NaO8S2Sc (C2/m)
functional: r2SCAN+rVV10
total magnetic moment per atom: 0.00 μ_B/atom

CuGaTe3Zn (Cm)
functional: HSE06 hybrid DFT
total magnetic moment per atom: 0.00 μ_B/atom

beta-CdP2 (P43212)
functional: DFT (PBEsol)
total magnetic moment per atom: 0.00 μ_B/atom

AgZn3GaS5 (P1)
functional: r2SCAN meta-GGA
total magnetic moment per atom: 0.00 μ_B/atom

rocksalt MgSe
functional: r2SCANh
total magnetic moment per atom: 0.00 μ_B/atom

S4Ta3 (P-3m1)
functional: r2SCAN meta-GGA
total magnetic moment per atom: 0.00 μ_B/atom

AgBi2KO4 (C2)
functional: r2SCAN+rVV10
total magnetic moment per atom: 0.00 μ_B/atom

Hf3P (I-4)
functional: r2SCAN meta-GGA
total magnetic moment per atom: 0.00 μ_B/atom

BaCdS2 (Pnma)
functional: r2SCAN+rVV10
total magnetic moment per atom: 0.00 μ_B/atom

AgAl4Cu3Te8 (P1)
functional: r2SCAN+rVV10
total magnetic moment per atom: 0.00 μ_B/atom

ErNiGeH (P-3m1)
functional: r2SCAN meta-GGA
remark: 4f moments left out
total magnetic moment per atom: 0.00 μ_B/atom

stannite CuGaSe4Zn2 (I-42m)
functional: HSE06 hybrid DFT
total magnetic moment per atom: 0.00 μ_B/atom

Nb2Ti (Cmcm)
functional: DFT (PBEsol)
total magnetic moment per atom: 0.00 μ_B/atom

Ag7Al8S16Tl (I-4)
functional: r2SCAN meta-GGA
total magnetic moment per atom: 0.00 μ_B/atom

La2MoO6 (I-42m)
functional: HSE06 hybrid DFT
total magnetic moment per atom: 0.00 μ_B/atom

Ag2Ba2HfSe5 (C2/m)
functional: HSE06 hybrid DFT
total magnetic moment per atom: 0.00 μ_B/atom